Computed values

crystal & space group & theory & result & experimental value \\
\hline
orthorhombic tantalum monoboride (TaB) & Cmcm & r²SCAN & phonon-limited resistivity at 300 K 9.0 μΩ cm & resistivity 100 μΩ cm (rhombic) \\
hexagonal MoLiN2H3 & P-6m2 & vdW-DF3-opt2 & density 3.50 g/cm³; energy above competing phases 50 meV/atom & - \\